| formula | space group | system | method | remark | result |
|---|---|---|---|---|---|
| alpha-quartz silicon dioxide | - | $\mathrm{Cu_{i}}$–$\mathrm{B_{Si}}$ pair | r²SCAN | the host may rearrange around B_Si–Cu_i(-2) | metastable (−2/−1) defect level above the top of the valence band 5.30 eV |
| GaRu$_2$Sc$_8$(010) surface | Imm2 | terminated by Sc$_2$Ga over Sc and, on the other side, terminated by Sc over ScRu | r²SCAN | - | mean surface energy γ 1.50 J/m^2; average isotropic surface stress (positive = tensile) 0.9 N/m |
| rock-salt vanadium mononitride | - | Mo at infinite dilution | r²SCAN | it replaces V; with a chemical potential of -1.42 eV for the replaced atom | solution energy relative to the elemental solute 0.66 eV |
| IrSbAs | P21/c | Sb vacancy | r2SCAN with HSE06 band edges | further charges may be stable | unpaired-electron count n$_{unp}$ at a net charge of 0 1; unpaired-electron count n$_{unp}$ at a net charge of -2 1 |
| Al$_2$MnS$_2$Se$_2$(12-1) surface | C2 | terminated by Al2MnS2Se2 over Al2MnS2Se2, from the bulk band edges | HSE | - | IP 7.11 eV |
| Ni$_4$ScSi$_4$Zr$_2$(100) surface | Immm | terminated by Ni4ScSi4Zr2 over Ni4ScSi4Zr2 | r²SCAN | - | average surface stress (f$_{xx}$ + f$_{yy}$)/2 (positive in tension) 2.2 N/m |
| As$_3$Ca$_2$Mg$_2$(10-1) surface | C2/m | terminated by Mg over CaAs$_2$ | r²SCAN | - | vertical relaxation of surface magnesium (negative towards the centre of the slab) -0.29 Å |
| Ca$_4$Mn$_2$O$_7$(201) surface | Cmce | terminated by CaO over 2 O, Ca, Mn and O, from the bulk band edges | HSE | - | E$_{vac}$ − E$_{CBM}$ 0.60 eV |
| FeNF2 | C2/m | (100) surface, ending in 2 F over 2 Fe, from the bulk band edges | HSE | - | E$_{vac}$ − E$_{CBM}$ 2.61 eV |
| Ca$_2$O$_{10}$Si$_2$SnTi | P-1 | $\mathrm{Li_{Ca}}$ defect | HSE | - | (0/+1) defect level above the top of the valence band 0.63 eV; (0/+1) defect level below the bottom of the conduction band 4.42 eV; (−1/0) defect level above the top of the valence band 1.17 eV; (−1/0) defect level below the bottom of the conduction band 3.88 eV |
| wurtz-stannite Cu$_2$MgSe$_4$Si(010) surface | - | terminated by 2 Se over 2 Cu | r²SCAN | - | average surface stress (f$_{xx}$ + f$_{yy}$)/2 (positive in tension) 0.3 N/m |
| Zr3V3C | Fd-3m | V and Zr on each other's sites, charge: 0 | r²SCAN | - | energy required to interchange two atoms on nearby lattice sites 1.17 eV |